Calculated properties

Within PET-OMAD-S (machine-learned potential), Zn5S4Te (space group I-4m2, No. 119) ((001) biaxial strain, ε_∥ = +1.5%, ε_⊥ = 0) is found to have a strain energy of 4.337 meV atom⁻¹ and an average in-plane stress (tensile positive) of 2.142 GPa.
Within PBEsol, LaAlO3 (space group Imma) is found to have an electron effective mass m* of 0.63 m_0.